formula	symmetry	system	theory	remark	result
HfRuNiZn	Pmmm	Fe substituting for Ni, 1 in 8	GGA-PBEsol	-	density of states within about 0.4 eV of the Fermi energy 0.383 states/eV per atom; spin polarization near EF -19.02 %; net spin magnetization integrated over the cell 0.855 μ_B; maximum atom-resolved spin moment 1.034 μ_B
BeCu2Br4	I-42m	(100) surface, 8.4 Å film	sX-LDA	-	calculated Eg^dir 4.400 eV
K2CuCoH6	-	(11-20) film, about 11 Å thick (on the ordered crystal's own axes), with F for the outermost H	HSE	-	calculated VBM–CBM gap 2.33 eV
AcHgO6I	P312	I_i^0, 27-atom host supercell	sX-LDA	doubtful	calculated widest band gap in the vicinity of the Fermi level 1.050 eV
Sc3SiS2	C2/m	Ti_Sc (site 1 of 2), substitution level 1/15	r²SCAN	-	density of states within about 0.4 eV of the Fermi energy 0.351 states/eV per atom
C49 TiSi2	Cmcm	Ag substituting for Si (12-fold site), 1 in 20	r²SCAN	-	substitution energy 1.27 eV
Sn5Si7	Pmm2	Va_Si^0 (site 3 of 7), 24-atom host supercell, Sn-rich regime	DFT-LDA	-	formation energy E_f 2.55 eV
Nb4AlC3	P63/mmc	Mo substituting for Nb (3-fold site), 12.5% Mo	WC	-	density of states within about 0.4 eV of the Fermi energy 0.365 states/eV per atom
SrV2P4O14	P-1	As_P (site 1 of 2), substitution level 1/8	HSE	doubtful: it includes the strain energy of another functional's geometry	substitution energy 4.28 eV
Ga8N7P	Cm	Va_Ga^0 (site 2 of 6), 32-atom host supercell	HSE	-	calculated occupied-unoccupied gap 0.000 eV; net spin magnetization integrated over the cell 1 μ_B; maximum atom-resolved spin moment 0.205 μ_B
Ni3In	P63/mmc	V substituting for In, 25% V	DFT-LDA	-	net spin magnetization integrated over the cell 0.000 μ_B; maximum atom-resolved spin moment 0.000 μ_B
ordered Cd0.875Zn0.125S0.25Se0.75	Pm	Va_Se^0 (site 5 of 6), relative to the pure elements, supercell of 32 atoms	GGA-PBEsol	-	formation energy E_f 2.80 eV
VPd3Cu2	-	(101) film, about 13 Å thick ({301} on the underlying tetragonal axes), with Zn for the outermost Cu	GGA-PBEsol	-	density of states within about 0.2 eV of the Fermi energy 0.711 states/eV per atom
La2Au4CuGa3	P-4m2	-	HISS	-	elastic tensor component C33 128.4 GPa; elastic tensor component C44 30.85 GPa; VRH Poisson's ratio 0.387
CdSn7O8	Pmm2	Va_Sn^0 (site 3 of 4), relative to the pure elements, supercell of 32 atoms	MACE-MPA-0 (machine-learned potential)	doubtful: it includes the strain energy of another functional's geometry	formation energy E_f 1.89 eV
InGa5N5As	Cm	Zn_Ga (site 2 of 5), substitution level 1/15	HSE	-	density of states within about 0.4 eV of the Fermi energy 0.022 states/eV per atom
CaMgGe	P4/nmm	Sb substituting for Ge, 1 in 8	TM	doubtful: the moment doesn't fit the electron count, so bands are partly filled on this k-mesh	net spin magnetization integrated over the cell 0.731 μ_B; maximum atom-resolved spin moment 0.020 μ_B
NiRu8	I4/mmm	-	WC	-	density of states within about 0.4 eV of the Fermi energy 1.063 states/eV per atom
MnBiVO5	P1	-	HSE	-	cell length a 5.396 angstrom; unit cell dimension b 6.952 angstrom; cell length c 7.039 angstrom
CoSiGe	P4/nmm	-	vdW-DF3-opt2	-	density of states within about 0.4 eV of the Fermi energy 0.482 states/eV per atom
HfCrP	Pnma	-	vdW-DF-cx	-	total magnetic moment per atom 0.28 μB/atom
Mo7Ni	Im-3m	Va_Ni^0, 32-atom host supercell, Mo-rich regime	TM	doubtful: it includes the strain energy of another functional's geometry	formation energy E_f 3.43 eV
InGeTe3	P-31m	-	rVV10	without LO-TO splitting	maximum zone-center phonon frequency (no LO-TO splitting) 260 cm-1
CaCu2As2(11-20) surface	P-3m1	film 8.0 angstroms in thickness	r²SCAN	-	surface energy γ 0.77 J m-2